| crystal | symmetry | system | functional | remark | ideal shear strength (first peak of the true stress) [GPa] | engineering shear strain at the peak stress [%] | change in the ideal shear strength from the pure host's [%] |
|---|---|---|---|---|---|---|---|
| AlN | P63mc | ordered alloy with Ge on 1 of 8 Al sites, wurtzite structure, neutral Al7GeN8 cell of symmetry P3m1, in shear on (10-10) along [-12-10], other stresses relaxed | DFT (r2SCAN) | not checked against measurements; run without spin, though a magnetic state lies lower at the highest stress; earlier instabilities weren't tested | 17.9 | 24.5 | -10.0 |